Calculated properties

MgZr2In (I4/mmm), (100) surface, 6.5 Å film
functional: r2SCAN meta-GGA
surface energy γ: 1.47 J m-2